Formula & Space group & Case & Theory & Result & experimental value \\
\hline
MgO$_{3}$Ti & R32 & fixed MgHfO$_{3}$ cell & DSH & calculated E$_{gap}$ 3.76 eV & unstrained MgO3Ti (R-3): band gap 3.7 eV (298 K) \\
CaMg$_{5}$P$_{4}$ & P$\bar{3}$m1 & biaxially strained by +2.4% in the (0001) plane & DFT-HSE06 & calculated E$_{gap}$ 1.71 eV & - \\
LuTiSi & P4/nmm & on the lattice of LuTiGe & WC & calculated E$_{gap}$ 0.00 eV & - \\
Ag$_{2}$CdSe$_{3}$SiTe & Cm & - & SOGGA & cell volume per atom 25.9 Å³ per atom & - \\
HfNTa$_{2}$ & P4/nmm & - & DFT-PBEsol & ΔH$_{f}$ -0.90 eV per atom & - \\
HfScZr$_{2}$ & P4/mmm & - & PBEsol+SOC & cell volume per atom 22.1 Å³ per atom & - \\
PtRhTa & Imm2 & - & DFT-PBEsol & minimum optical phonon frequency ω$_{min}$ at the Γ point (imaginary modes negative) 106.2 cm-1; electron-phonon coupling parameter 0.499; conduction-electron mean free path at 300 K 6.245 nm & - \\
FeRhCoSi & F-43m & +2% uniaxial strain along [001], other dimensions held & r2SCAN+rVV10 & magnetic moment per atom 1.40 Bohr magnetons per atom & - \\